{"formula": "w-AlN", "case": "V_{Al}–S_{N} pair, charge -1, spin 1/2, about C1 symmetry", "xc": "DD-PBE0 on HSE06 geometries", "combined contribution of all aluminum atoms to the net spin magnetisation [electrons]": 0.02, "combined contribution of all nitrogen atoms to the net spin magnetisation [electrons]": 0.94, "combined contribution of all sulfur atoms to the net spin magnetisation [electrons]": 0.04}
{"formula": "theta-Al2O3", "sg": "C2/m", "case": "Hf on Al's site next to a vacancy of Al, charge +1, spin 3/2, on the Al site with 4 O at a mean 1.77 Å and the Al site with 4 O at a mean 1.77 Å, about Cs symmetry", "xc": "DD-PBE0 on HSE06 geometries", "remark": "the ground state is unsure", "combined contribution of all aluminum atoms to the net spin magnetisation [electrons]": -0.04, "combined contribution of all hafnium atoms to the net spin magnetisation [electrons]": -0.01, "combined contribution of all oxygen atoms to the net spin magnetisation [electrons]": 3.04}